Ge2LaRh [Cmcm], (001) surface plane, 6.5 Å film; r²SCAN+D3(BJ)-ATM; E_surf 1.29 J m⁻²
Ga4IrPd3Y2 [P-4m2], Al dopant on a Ga site (site 2 of 3), 1 in 12; r2SCAN; a 4.169 Å; cell parameter along the c axis 10.44 Å; mean dopant-site bond length (CN = 4) 2.504 Å; relative variation of the volume per atom 0.007 %
Co3GaSc2 [R-3m], Ti dopant on a Sc site, 1 in 8; HSE06; average DOS within approximately ±0.4 eV of the Fermi level 0.517 states/eV per atom
ClMnO3Sr2 [P4/nmm], (100) surface plane, 3.9 Å film; LDA; E_vac − EF 3.92 eV
Pd8Ta [I4/mmm], (100) surface plane, 16.5 Å film; v2-sregTM; E_vac − EF 4.74 eV
TiMo2Al8 [Cm], Mg substituting for Ti, 1 in 5; r2SCAN; substitution energy 1.62 eV
Cd3Hg2SeTe4 [Imm2]; PBEsol; volume per atom 33.1 Å^3/atom
CoCrPt2 [P4/mmm], neutral antisite Pt on the Cr sublattice, 32-atom cell, from the pure elements; PBEsol (remark: doubtful); formation energy E_f 0.60 eV
Al4As8GaIn3 [Pm], neutral Al monovacancy (site 1 of 4), 32-atom cell, from the pure elements; PBEsol; formation energy E_f 3.68 eV
Hf2Zr2TiSe10 [Cm], sheet, 2 layers; optPBE-vdW; electron affinity (EA) 5.44 eV
K2Se4TlV [I-42m]; HSE06; calculated energy band gap 2.24 eV
CoSb2O3Br2, S substituting for O (site 2 of 2) in a sheet, 1 in 12; r2SCAN (remark: not the ground state); a 5.352 Å; lattice constant b 8.237 Å; vertical height h between the lowest and highest atoms 6.327 Å; mean dopant-site bond length (CN = 3) 2.406 Å; relative change in area per atom 3.026 %
Cu2PdPt [Fm-3m], (110) surface plane, 8.4 Å film; HSE06; E_vac − EF 5.24 eV
CaMg4Rh [Pmma], neutral antisite Mg on the Rh sublattice, 24-atom cell, from the pure elements; r2SCAN (remark: doubtful); formation energy E_f 2.15 eV
chalcopyrite-type zinc tin phosphide, Ag dopant on a Zn site, 1 in 8; r2SCAN; a 5.645 Å; cell parameter along the c axis 11.40 Å; mean dopant-site bond length (CN = 4) 2.454 Å; relative variation of the volume per atom 0.611 %
Ag3Cu7 [Pmmm], (110) surface plane, 6.1 Å film; r2SCAN (remark: doubtful: the cells may differ in a second way, such as a distortion that only some of them made, so their differences needn't come from the stated change); vertical distance between the film's topmost and bottommost nuclei 4.114 Å